Computed values

Compound & Symmetry & Functional & Magnetic moment [μB per atom] \\
\hline
FeAl$_7$Nb$_8$O$_{32}$ & Pm, no. 6 & r²SCAN & 0.0 \\